Computed values

Calculations on one NH3 molecule in amorphous SiO2 of ordinary density, built by bond switching (at one cell's bottleneck, in a ring of 7 Si and 7 O atoms, centred 2.33 Å from the nearest atom of the undisturbed glass, closest contact H to O 1.99 Å) with rev-vdW-DF2 on r2SCAN+rVV10 geometries (remark: not checked against measurements; the glass is a bond-switching model) yield a gas permeation barrier, taken as the maximum insertion energy along the easiest path through the glass with respect to the free gas of 0.58 eV and an activation energy for diffusion, from the most stable site to the top of the easiest path through the glass of 1.35 eV.